r2SCAN meta-GGA gives a (001)-oriented orthorhombic V2Mn3Ga surface (space group Cmmm, orthorhombic) an E_surf of 1.84 J/m2.
r2SCAN+rVV10 gives a (101)-oriented orthorhombic Ag2SbSe3 surface (space group Pnma, orthorhombic) an E_surf of 0.44 J/m2.
r2SCAN+rVV10 gives a (110)-oriented tetragonal La5AgSe8 surface (space group I-4, tetragonal) an E_surf of 0.67 J/m2.
r2SCAN meta-GGA gives the (21-30) surface of Ga7AlN8 (space group P3m1) an E_surf of 2.02 J/m2.